Calculated properties

YTaNi<sub>2</sub>Sn<sub>2</sub> in R3m
functional: r2SCAN
density: 8.899 g/cm³
mean distance to the nearest neighbour: 2.548 Å
lattice constant a: 4.316 Å
lattice constant c: 21.68 Å
mean distance from the Ta site to its 4 nearest neighbours: 2.579 Å

GeBr<sub>2</sub> in P-3m1
functional: rev-vdW-DF2
bulk modulus: 19 GPa

HfZr<sub>7</sub>C<sub>4</sub>As in R3m
functional: LAK
density of states within about 0.4 eV of the Fermi level: 0.347 states/eV per atom

CrAg<sub>5</sub> in Cmmm, spins up-up-down
functional: LDA
net moment: 0.25 μB/atom

Hf<sub>2</sub>Sn<sub>3</sub>Se<sub>10</sub> in P-3m1, on the lattice of Hf2Sn3S10
functional: MS-B86bl
calculated smallest direct gap: 0.775 eV

BaSrCa4P2Bi2 in I4mm
functional: PBEsol
energy of formation: -0.98 eV/atom

C<sub>2</sub>N<sub>2</sub>S in Pbca, +1% biaxial strain in the (100) plane
functional: GW (G0W0@PBE)
calculated smallest direct gap: 6.798 eV

NbPt<sub>2</sub>SSe<sub>5</sub> in P3m1
functional: r2SCAN+D3(BJ)
energy of formation: -0.60 eV/atom